Calculated properties

## ScCo3B2 [#191], uniaxial [11-20] strain of +1%
r²SCAN results
remark: without LO-TO splitting
highest zone-center phonon frequency: 673 cm⁻¹

## GeSb2Se2Te2 [#166]
HSE06 results
computed band gap: 0.00 eV